DFT results

HfSiO<sub>4</sub> (I4<sub>1</sub>/amd), Co-for-Hf substitution, q = -3, S = 1, near-C2v point group by DD-PBE0 on HSE06 geometries => net spin on all the Co atoms 1.95 electrons, net spin on all the Hf atoms -0.01 electrons, net spin on all the O atoms 0.06 electrons, net spin on all the Si atoms 0.00 electrons
anatase TiO2 (I41/amd), Co on Ti's site, charge +2, spin 3/2, about C1 symmetry by PBEsol on HSE06 geometries (remark: a lower, rearranged state exists; another electronic state than HSE06's) => net spin on all the Co atoms 1.12 electrons, net spin on all the O atoms 1.91 electrons, net spin on all the Ti atoms -0.04 electrons